Computed values

r²SCAN run on amorphous In-Ga oxide (In:Ga = 1:2), In atom (bonded to 5 O; 3.42 Å from the defect) at an O vacancy holding one H (charge -1; as H on metal; the missing O was bonded to 2 In and 1 Ga; nearest metals In at 1.6 Å, Ga at 1.8 Å, In at 2.5 Å, Ga at 3.1 Å and Ga at 3.3 Å) (remark: such values missed their lab check, which had only other elements; a learned potential made the glass; metals trap two of the electrons, and in HSE06 such forms are almost never as stable as charge +1) finished: ¹¹⁵In quadrupolar coupling constant C_Q = -220 MHz, quadrupole asymmetry parameter η = 0.54
r2SCAN+rVV10 run on polar Pca2_1 Hf0.5Zr0.5O2(001) slab between the (110) faces of two tungsten electrodes shorted together, 8 cation planes thick, ordered alloy, bcc W strained to fit the film, abrupt single-domain model, polarization counted from cubic fluorite, with Hf in place of all the outermost cations at its top interface, polarized away from the top interface, at the interface that the polarization points away from (remark: not checked against measurements) finished: interfacial O–W contact density (O in the film, W in the electrode) = 18.9 per nm², shortest O(film)–W(electrode) distance = 2.06 Å, avg. contact length, film O to electrode W = 2.18 Å, interfacial Hf–W contact density (Hf in the film, W in the electrode) = 27.8 per nm², shortest Hf(film)–W(electrode) distance = 2.93 Å, avg. contact length, film Hf to electrode W = 3.44 Å
ωB97M-V/SMD//B3LYP-D4 with no outer waters run on aqueous conversion of [Ce(H2NSO3)(H2O)8]²⁺ (tricapped trigonal prismatic, doublet, ligand bound by 1 sulfuryl O) to [Ce(H2NSO3)(H2O)7]²⁺ (tricapped trigonal prismatic, doublet, ligand bound by 1 amide N and 1 sulfuryl O), balanced by liquid water; ligand, in any protonation state: sulfamate (remark: not checked against measurements) finished: ΔG⦵ at 25 °C = 6.3 kJ mol⁻¹
PBE0-D3(BJ) on r2SCAN+rVV10 geometries run on amorphous phase of CaMgSi2O6, reaction Si-O + HF → Si-F + H-O of one molecule with one Si-O bond, attack on Si bonded to 4 O, cleaving one typical 1.65 Å bond to O that bridges 2 Si at 121° (remark: barely checked against measurements; a learned potential made the glass; other bonds change too; probably about 0.2 eV too low, to judge by coupled cluster on molecules; the search is unsure in glasses with a metal; includes the molecule's move from another atom, where it may react more easily) finished: barrier to reaction from the molecule's energetically most favourable state beside the bond = 1.77 eV
RPBE//rev-vdW-DF2 run on an adlayer of NO on Rh(100), 1.16 nm² cell finished: integral adsorption energy per adsorbate at 12.0 nm⁻² (negative if bound) = -1.74 eV, integral adsorption energy per adsorbate at 13.8 nm⁻² (negative if bound) = -1.58 eV
GGA-PBEsol run on W (Im-3m), adsorbed atomic Cl on the (110) surface, unreconstructed, with the step along [1-11], on the vicinal (5 4 -1) surface with terraces 11.6 Å wide, one Cl per 8.2 Å of step, with Cl at the step, bonded to 2 W of the step's edge and 1 W of the terrace finished: Δz above the unrelaxed step-edge atoms = 1.81 Å, Δx from the unrelaxed step edge (+x towards the lower terrace) = -0.69 Å, shortest Cl-W interatomic distance = 2.46 Å
optB88-vdW on rev-vdW-DF2 geometries run on pristine (0001) surface of hexagonal La2O3, ordered monolayer of the amine C12H27N (R-NH2 → RNH2*, R = dodecyl), coverage 3.74 molecules nm⁻², 2 per surface cell (remark: this kind of calculation missed its lab check; such changes were mostly too negative) finished: coating-induced vacuum level shift without band bending = -1.14 eV
LAK on r2SCAN geometries run on amorphous ternary oxide containing indium and zinc in a mole ratio of 1 to 2, O atom (bonded to 1 In and 3 Zn; 3.81 Å from the defect) at interstitial H (charge -1; as a hydroxyl; nearest metals Zn at 2.5 Å, In at 2.8 Å, Zn at 2.9 Å, Zn at 3.1 Å and In at 3.1 Å) (remark: such values missed their lab check; a learned potential made the glass; it may ionize in a larger cell; metals trap two of the electrons, and in HSE06 such forms are almost never as stable as charge +1) finished: ¹⁷O C_Q = 3.60 MHz